At the LDA level, CsCl-type CdO shows a DOS within ~0.2 eV of EF of 0.309 states/eV per atom and a mean Fermi speed of 1.576 10⁵ m/s.

At the optB88-vdW level, SnGe2C5 (R3m, No. 160) shows a DOS within ~0.2 eV of EF of 0.101 states/eV per atom.